Simulation summary

1. Pb3C2Ge (P63mc): PBEsol electronic DOS in a window of about ±0.4 eV centered on the Fermi energy 0.320 states/eV per atom